Simulation summary

Lu2Si2O7 (C2/m), Nb substituting for Si, 1 in 6 by DFT-PBEsol => M_tot per cell 1 μ_B
triclinic zirconium titanium molybdenum nitride Zr3TiMo2N6 (P-1, No. 2), neutral N vacancy (next to 2 Mo, 1 Ti and 3 Zr), 36-atom cell, from the pure elements by MS-B86bl (remark: doubtful: it includes the strain energy of another functional's geometry) => energy of formation 2.65 eV
Cu2GeS3 (Cmc21) by hybrid DFT (HSE06) => E_form -0.43 eV/atom [experiment: Cu2GeS3 (Cc): formation enthalpy -213.7 kJ/mol (298 K, EMF)]
triclinic Ga8 S5 Te3 (P1, No. 1), P on the S site (site 4 of 5), 1 in 10 by rVV10 (remark: doubtful) => M_tot per cell 0.324 μ_B, maximum site-projected spin moment 0.047 μ_B
PtNi3 (Cmmm), neutral Ni-on-Pt antisite, 32-atom cell, Ni-rich by DFT-PBEsol => energy of formation 0.11 eV
CoPd2 (C2/m), (100) surface, 4.8 Å film by DFT (r2SCAN) => electronic density of states near the Fermi level (within about 0.2 eV) 0.791 states/eV per atom, spin polarization P close to the Fermi level -61.34 %, maximum site-projected spin moment 2.256 μ_B
tetragonal strontium palladium telluride SrPdTe (I41md, No. 109), (110)-oriented surface, 18.8 Å film by hybrid DFT (HSE06) => theoretical smallest valence-to-conduction band gap at the same k-point 0.977 eV
V3P (Pm-3n), Se substituting for P, 1 in 8 by hybrid DFT (HSE06) => substitution energy 1.44 eV
Ti3Mo2Zn (P4/mmm), (101) surface, 6.0 Å film by DFT (r2SCAN) => surface energy per unit area 2.40 J/m2
hexagonal Y3NiZn2Al3 intermetallic (P-62m, No. 189), neutral Y vacancy, 27-atom cell by BEEF-vdW => electronic density of states near the Fermi level (within about 0.4 eV) 0.697 states/eV per atom
orthorhombic As1 In8 P7 (Pmmm, No. 47) by HLE17 => electronic density of states near the Fermi level (within about 0.4 eV) 0.460 states/eV per atom
tetragonal strontium palladium nickel antimonide SrPdNiSb2 (P4/nmm, No. 129), neutral Ni-on-Pd antisite, 30-atom cell by DFT (r2SCAN) => electronic density of states near the Fermi level (within about 0.4 eV) 0.534 states/eV per atom